Task: estimate the PBEsol result for Mg2AsN3 (Cmc21).
Answer: average electron effective mass 0.27 mₑ

Q: What does PBEsol give for K2PBr5 (#5) (remark: doubtful)?
A: The average electron effective mass is 0.82 mₑ.

Q: What does r²SCAN+D3(BJ) give for Bi4P2Se3 (#164)?
A: The average electron effective mass is 0.13 mₑ.

Q: What does r²SCAN give for SbAs3N4O4 (#1)?
A: The average electron effective mass is 0.52 mₑ.

Task: estimate the PBEsol result for HgTl2Cl2 (I4/mmm).
Answer: average electron effective mass 0.32 mₑ

Q: What does SOGGA give for BeHg3Te3S (R3m) (remark: doubtful)?
A: The average electron effective mass is 0.05 mₑ.

Q: What does GAM give for Mg2LaTaO6 (#148) (remark: doubtful)?
A: The average electron effective mass is 6.34 mₑ.

Task: estimate the LDA result for NaCu3Se2 (#164) (remark: doubtful: it relaxed to a cell whose proportions differ from the given one's by over 8%).
Answer: average electron effective mass 0.33 mₑ

Task: estimate the PBEsol result for LiTlS (#156).
Answer: average electron effective mass 0.45 mₑ

Q: What does PBEsol give for Cd3In2GaP3Se3 (Cm)?
A: The average electron effective mass is 0.05 mₑ.

Task: estimate the LDA result for Zn4SSe2Te (#38).
Answer: average electron effective mass 0.10 mₑ

Task: estimate the r²SCAN result for Cd2PbHgSTe3 (Pm).
Answer: average electron effective mass 0.11 mₑ

Task: estimate the revTPSS result for GaTaO4 (#65).
Answer: average electron effective mass 0.60 mₑ

Task: estimate the r²SCAN result for BGe2P (#122).
Answer: average electron effective mass 0.31 mₑ

Task: estimate the SOGGA result for Ag2PbCdCl6 (#146) (remark: doubtful).
Answer: average electron effective mass 2.31 mₑ

Q: What does r²SCAN give for Cs2ThPbSeS3 (#6)?
A: The average electron effective mass is 0.68 mₑ.

Task: estimate the SG4 result for LiNaNb2O6 (#25) (remark: doubtful).
Answer: average electron effective mass 0.47 mₑ

Q: What does HSE06 give for Al5As2Sb3 (R3m)?
A: The average electron effective mass is 0.17 mₑ.

Q: What does PBEsol give for Rb2BeO2 (#139)?
A: The average electron effective mass is 0.43 mₑ.

Q: What does GLLB-SC give for CaZrCl6 (#225) (remark: doubtful)?
A: The average electron effective mass is 1.46 mₑ.

Q: What does r²SCAN give for Li8SF6 (R-3)?
A: The average electron effective mass is 0.67 mₑ.

Q: What does MS0 give for In2AlGaTe2Se2 (#1)?
A: The average electron effective mass is 0.27 mₑ.

Task: estimate the HSE03 result for In4AlSb2P3 (#8).
Answer: average electron effective mass 0.07 mₑ

Task: estimate the HSE06 result for BaSrCaS3 (#12) (remark: doubtful).
Answer: average electron effective mass 0.43 mₑ